Q: What does Boltzmann equation in r2SCAN+rVV10 give for AlHf2N MAX phase (remark: without scattering by electrons; metallic, and in good metals electrons carry most of the heat; the lattice part leaves out scattering by electrons, so may be too high)?
A: The charge-carrier thermal conductivity LσT at room temperature calculated with r²SCAN is 40.00 W/(m·K), the anisotropy factor κ_lat(max)/κ_lat(min) at room temperature from the BTE with the r2SCAN meta-GGA is 1.72, the κ_lat along the lowest-conductivity axis (T = 300 K, BTE, r²SCAN) is 17.04 W/(m·K) and the direction-averaged lattice thermal conductivity κL at room temperature from dispersion-corrected r2SCAN is 25.26 W/(m·K).

Task: estimate the Boltzmann equation in r2SCAN result for CuGeAsTe (R3m) (remark: without scattering by electrons; metallic, and in good metals electrons carry most of the heat; the lattice part leaves out scattering by electrons, so may be too high).
Answer: charge-carrier thermal conductivity LσT at room temperature calculated with r²SCAN 15.00 W/(m·K), anisotropy factor κ_lat(max)/κ_lat(min) at room temperature from the BTE with the r2SCAN meta-GGA 1.05, κ_lat along the lowest-conductivity axis (T = 300 K, BTE, r²SCAN) 12.30 W/(m·K) and r2SCAN BTE lattice thermal conductivity at room temperature, averaged over x, y and z 12.74 W/(m·K)